Formula; Symmetry; Case; Theory; Remark; Result
TaWSSe3; #164; -; r2SCAN+D3(BJ); -; density of states within about 0.4 eV of the Fermi level 0.321 states/eV per atom
AuCu5Sn6; #148; -; r²SCAN; -; density of states within about 0.4 eV of the Fermi level 0.322 states/eV per atom
V2TiMoS8; #25; -; rMS-RPBEl; -; "density of states within about 0.4 eV of the Fermi level 0.390 states/eV per atom; spin polarisation near the Fermi level 22.42 %; largest spin moment on one atom 0.899 μB"
V3Cu; #223; neutral copper vacancy, 32-site supercell; r²SCAN; -; "density of states within about 0.4 eV of the Fermi level 1.233 states/eV per atom; spin polarisation near the Fermi level 11.09 %; net spin moment of the cell 9.412 μB; largest spin moment on one atom 0.406 μB"
NbPd14Zn; P4/mmm; neutral Pd vacancy (site 4 of 5), 32-atom cell; r²SCAN; -; density of states within about 0.4 eV of the Fermi level 0.893 states/eV per atom
Ta2AlC MAX phase; #194; hafnium-on-tantalum substitution, substitution level 1/16; GGA-PBEsol; -; density of states within about 0.4 eV of the Fermi level 0.309 states/eV per atom
Ta2Ir2Au; P4/mbm; -; r2SCAN+SOC; -; density of states within about 0.4 eV of the Fermi level 0.550 states/eV per atom
WAlO4; #65; -; N12; doubtful: the cell's symmetry or starting geometry may have kept it from a lower structure; density of states within about 0.4 eV of the Fermi level 0.203 states/eV per atom